tetragonal RbNaS (P4/nmm) / r2SCAN+rVV10 / number of 4p electrons per rubidium atom in filled states: 6.0 / normalized first moment of the occupied Rb 4p projected density of states about the VBM: -10.64 eV / number of 3p electrons per sulfur atom in filled states: 5.4 / normalized first moment of the occupied S 3p projected density of states about the VBM: -0.59 eV
monoclinic MnPt<sub>8</sub>Zn<sub>2</sub> (C2/m) / DFT-r2SCAN / number of 3d electrons per manganese atom in filled states: 5.5 / occupied Mn 3d band centre relative to E<sub>F</sub>: -3.01 eV / number of 5d electrons per platinum atom in filled states: 9.1 / occupied Pt 5d band centre relative to E<sub>F</sub>: -3.36 eV / number of 3d electrons per zinc atom in filled states: 10 / occupied Zn 3d band centre relative to E<sub>F</sub>: -7.33 eV
cubic Sr<sub>2</sub>CrTaO<sub>6</sub> (Fm-3m) / r2SCAN+U / number of 3d electrons per chromium atom in filled states: 4.1 / normalized first moment of the occupied Cr 3d projected density of states about the VBM: -2.49 eV / number of 5d electrons per tantalum atom in filled states: 2.4 / normalized first moment of the occupied Ta 5d projected density of states about the VBM: -4.79 eV / number of 2p electrons per oxygen atom in filled states: 5.1 / normalized first moment of the occupied O 2p projected density of states about the VBM: -3.32 eV
tetragonal HfPdPtAu (I-4m2) / DFT-r2SCAN / number of 5d electrons per gold atom in filled states: 9.6 / occupied Au 5d band centre relative to E<sub>F</sub>: -5.31 eV
tetragonal Sc<sub>2</sub>Si (P4/nmm) / DFT-r2SCAN / number of 3d electrons per scandium atom in filled states: 1.9 / occupied Sc 3d band centre relative to E<sub>F</sub>: -1.47 eV / number of 3p electrons per silicon atom in filled states: 3.5 / occupied Si 3p band centre relative to E<sub>F</sub>: -2.25 eV
trigonal Cs<sub>3</sub>Bi(AsO<sub>4</sub>)<sub>2</sub> (P-3m1) / DFT-r2SCAN / number of 4s electrons per arsenic atom in filled states: 0.5 / normalized first moment of the occupied As 4s projected density of states about the VBM: -8.08 eV / number of 4p electrons per arsenic atom in filled states: 1.2 / normalized first moment of the occupied As 4p projected density of states about the VBM: -4.36 eV / number of 2p electrons per oxygen atom in filled states: 5.1 / normalized first moment of the occupied O 2p projected density of states about the VBM: -2.05 eV
VFeSi2 (Immm) / DFT-r2SCAN / number of 3d electrons per vanadium atom in filled states: 4.1 / occupied V 3d band centre relative to E<sub>F</sub>: -2.15 eV / number of 3d electrons per iron atom in filled states: 7.1 / occupied Fe 3d band centre relative to E<sub>F</sub>: -2.62 eV / number of 3p electrons per silicon atom in filled states: 2.9 / occupied Si 3p band centre relative to E<sub>F</sub>: -4.72 eV
Li4NiGeO6 (C2) / r2SCAN+U / number of 2p electrons per oxygen atom in filled states: 5.1 / normalized first moment of the occupied O 2p projected density of states about the VBM: -2.29 eV
rhombohedral Rb<sub>3</sub>Bi<sub>3</sub>ZrS<sub>8</sub> (R-3m) / r2SCAN+rVV10 / number of 3p electrons per sulfur atom in filled states: 4.8 / normalized first moment of the occupied S 3p projected density of states about the VBM: -1.93 eV
K3La3PaS8 (R-3m) / r2SCAN+rVV10 / number of 5f electrons per protactinium atom in filled states: 1.8 / normalized first moment of the occupied Pa 5f projected density of states about the VBM: -1.28 eV / number of 3p electrons per sulfur atom in filled states: 4.7 / normalized first moment of the occupied S 3p projected density of states about the VBM: -3.36 eV
monoclinic Cu<sub>6</sub>ZnGa<sub>2</sub> (C2/m) / DFT-r2SCAN / number of 3d electrons per copper atom in filled states: 9.8 / occupied Cu 3d band centre relative to E<sub>F</sub>: -3.47 eV / number of 3d electrons per zinc atom in filled states: 10 / occupied Zn 3d band centre relative to E<sub>F</sub>: -7.86 eV / number of 4s electrons per gallium atom in filled states: 1.3 / occupied Ga 4s band centre relative to E<sub>F</sub>: -7.24 eV
Ca2PdAu3 (Pmm2) / DFT-r2SCAN / number of 4d electrons per palladium atom in filled states: 9.6 / occupied Pd 4d band centre relative to E<sub>F</sub>: -2.33 eV / number of 5d electrons per gold atom in filled states: 9.8 / occupied Au 5d band centre relative to E<sub>F</sub>: -4.45 eV
tetragonal ScMg<sub>4</sub>Pd<sub>15</sub> (P4/mmm) / DFT-r2SCAN / number of 3d electrons per scandium atom in filled states: 1.7 / occupied Sc 3d band centre relative to E<sub>F</sub>: -2.65 eV / number of 4d electrons per palladium atom in filled states: 9.4 / occupied Pd 4d band centre relative to E<sub>F</sub>: -2.60 eV
monoclinic Cs<sub>3</sub>AcU<sub>2</sub>Se<sub>6</sub> (C2/m) / r2SCAN+rVV10 / number of 5p electrons per cesium atom in filled states: 6.0 / normalized first moment of the occupied Cs 5p projected density of states about the VBM: -10.02 eV / number of 6d electrons per actinium atom in filled states: 1.8 / number of 5f electrons per actinium atom in filled states: 0.4 / normalized first moment of the occupied Ac 5f projected density of states about the VBM: -3.05 eV / number of 6d electrons per uranium atom in filled states: 1.9
Ba3In3Sn (C2/m) / DFT-r2SCAN / number of 5p electrons per barium atom in filled states: 6.0 / occupied Ba 5p band centre relative to E<sub>F</sub>: -14.19 eV / number of 5s electrons per indium atom in filled states: 1.5 / occupied In 5s band centre relative to E<sub>F</sub>: -5.03 eV / number of 5p electrons per indium atom in filled states: 2.6 / occupied In 5p band centre relative to E<sub>F</sub>: -1.58 eV
cubic TiRhCuZn (F-43m) / DFT-r2SCAN / number of 3d electrons per zinc atom in filled states: 10 / occupied Zn 3d band centre relative to E<sub>F</sub>: -7.30 eV
monoclinic PdPt<sub>5</sub>Te<sub>12</sub> (C2/m) / r2SCAN+rVV10 / number of 4d electrons per palladium atom in filled states: 9.1 / occupied Pd 4d band centre relative to E<sub>F</sub>: -4.05 eV / number of 5d electrons per platinum atom in filled states: 8.8 / occupied Pt 5d band centre relative to E<sub>F</sub>: -4.37 eV / number of 5s electrons per tellurium atom in filled states: 1.9 / occupied Te 5s band centre relative to E<sub>F</sub>: -11.92 eV
triclinic Y<sub>2</sub>W<sub>2</sub>O<sub>7</sub>(TeO<sub>3</sub>)<sub>2</sub> (P-1) / DFT-r2SCAN / number of 4d electrons per yttrium atom in filled states: 1.1 / normalized first moment of the occupied Y 4d projected density of states about the VBM: -3.25 eV / number of 5d electrons per tungsten atom in filled states: 3.1 / normalized first moment of the occupied W 5d projected density of states about the VBM: -4.35 eV / number of 5s electrons per tellurium atom in filled states: 1.4 / normalized first moment of the occupied Te 5s projected density of states about the VBM: -7.85 eV
tetragonal NaCuPdF<sub>6</sub> (P4<sub>2</sub>nm) / r2SCAN+U / number of 3d electrons per copper atom in filled states: 9.1 / normalized first moment of the occupied Cu 3d projected density of states about the VBM: -3.79 eV / number of 4d electrons per palladium atom in filled states: 7.9 / normalized first moment of the occupied Pd 4d projected density of states about the VBM: -2.99 eV / number of 2p electrons per fluorine atom in filled states: 5.6 / normalized first moment of the occupied F 2p projected density of states about the VBM: -3.86 eV
cubic Co<sub>2</sub>VSn (Fm-3m) / DFT-r2SCAN / number of 3d electrons per cobalt atom in filled states: 7.9 / occupied Co 3d band centre relative to E<sub>F</sub>: -2.41 eV / number of 3d electrons per vanadium atom in filled states: 4.0 / occupied V 3d band centre relative to E<sub>F</sub>: -2.16 eV / number of 5s electrons per tin atom in filled states: 1.3 / occupied Sn 5s band centre relative to E<sub>F</sub>: -9.25 eV
tetragonal Ca<sub>2</sub>Pd<sub>4</sub>GeP<sub>3</sub> (P-4m2) / DFT-r2SCAN / number of 3p electrons per phosphorus atom in filled states: 3.9 / occupied P 3p band centre relative to E<sub>F</sub>: -3.93 eV
tetragonal Cs<sub>2</sub>CuI<sub>2</sub>Br<sub>4</sub> (I4/mmm) / r2SCAN+rVV10 / number of 5p electrons per cesium atom in filled states: 6.0 / normalized first moment of the occupied Cs 5p projected density of states about the VBM: -7.53 eV / number of 3d electrons per copper atom in filled states: 9.4 / normalized first moment of the occupied Cu 3d projected density of states about the VBM: -2.86 eV / number of 5p electrons per iodine atom in filled states: 5.0 / normalized first moment of the occupied I 5p projected density of states about the VBM: -2.29 eV
orthorhombic Li<sub>2</sub>Tl<sub>2</sub>GeTe<sub>4</sub> (Fmm2) / r2SCAN+rVV10 / number of 6s electrons per thallium atom in filled states: 1.9 / normalized first moment of the occupied Tl 6s projected density of states about the VBM: -4.83 eV / number of 6p electrons per thallium atom in filled states: 1.1 / number of 4s electrons per germanium atom in filled states: 1.4 / normalized first moment of the occupied Ge 4s projected density of states about the VBM: -9.13 eV / number of 4p electrons per germanium atom in filled states: 2.5
monoclinic CsRuV<sub>2</sub>O<sub>8</sub> (C2/m) / DFT-r2SCAN / number of 2p electrons per oxygen atom in filled states: 4.8 / normalized first moment of the occupied O 2p projected density of states about the VBM: -2.62 eV
NH4CrF4 (P42/mbc) / r2SCAN+U+rVV10 / number of 2p electrons per nitrogen atom in filled states: 4.2 / normalized first moment of the occupied N 2p projected density of states about the VBM: -7.29 eV / number of 1s electrons per hydrogen atom in filled states: 0.4 / normalized first moment of the occupied H 1s projected density of states about the VBM: -7.31 eV / number of 3d electrons per chromium atom in filled states: 3.9 / normalized first moment of the occupied Cr 3d projected density of states about the VBM: -2.02 eV
tetragonal Zr<sub>2</sub>Zn<sub>2</sub>Ga (P4/mbm) / DFT-r2SCAN / number of 4p electrons per gallium atom in filled states: 3.0 / occupied Ga 4p band centre relative to E<sub>F</sub>: -2.88 eV
orthorhombic CuNiMnO<sub>4</sub> (Imma) / r2SCAN+U / number of 2p electrons per oxygen atom in filled states: 5.1 / normalized first moment of the occupied O 2p projected density of states about the VBM: -3.71 eV
tetragonal Ta<sub>2</sub>MoGa (P4/mmm) / DFT-r2SCAN / number of 5d electrons per tantalum atom in filled states: 3.9 / occupied Ta 5d band centre relative to E<sub>F</sub>: -2.58 eV / number of 4d electrons per molybdenum atom in filled states: 5.3 / occupied Mo 4d band centre relative to E<sub>F</sub>: -2.60 eV / number of 4s electrons per gallium atom in filled states: 1.1 / occupied Ga 4s band centre relative to E<sub>F</sub>: -7.58 eV
triclinic C<sub>12</sub>H<sub>5</sub>Cl<sub>2</sub>N<sub>5</sub>O<sub>7</sub> (P-1) / r2SCAN+rVV10 / number of 2p electrons per nitrogen atom in filled states: 2.2 / normalized first moment of the occupied N 2p projected density of states about the VBM: -6.68 eV / number of 3p electrons per chlorine atom in filled states: 5.0 / normalized first moment of the occupied Cl 3p projected density of states about the VBM: -2.85 eV
trigonal YPt<sub>2</sub>CuSi<sub>2</sub> (P-3m1) / DFT-r2SCAN / number of 4d electrons per yttrium atom in filled states: 2.1 / occupied Y 4d band centre relative to E<sub>F</sub>: -2.97 eV / number of 5d electrons per platinum atom in filled states: 9.0 / occupied Pt 5d band centre relative to E<sub>F</sub>: -4.54 eV / number of 3d electrons per copper atom in filled states: 9.7 / occupied Cu 3d band centre relative to E<sub>F</sub>: -3.42 eV
cubic La<sub>12</sub>Co<sub>6</sub>Ga (Im-3) / DFT-r2SCAN / number of 5d electrons per lanthanum atom in filled states: 2.3 / occupied La 5d band centre relative to E<sub>F</sub>: -1.48 eV / number of 4f electrons per lanthanum atom in filled states: 0.2 / occupied La 4f band centre relative to E<sub>F</sub>: -1.15 eV / number of 3d electrons per cobalt atom in filled states: 7.9 / occupied Co 3d band centre relative to E<sub>F</sub>: -1.70 eV
tetragonal K<sub>2</sub>NaScF<sub>6</sub> (I4/m) / DFT-r2SCAN / number of 3p electrons per potassium atom in filled states: 6.0 / normalized first moment of the occupied K 3p projected density of states about the VBM: -9.38 eV / number of 3d electrons per scandium atom in filled states: 1.1 / normalized first moment of the occupied Sc 3d projected density of states about the VBM: -1.57 eV / number of 2p electrons per fluorine atom in filled states: 5.7 / normalized first moment of the occupied F 2p projected density of states about the VBM: -0.88 eV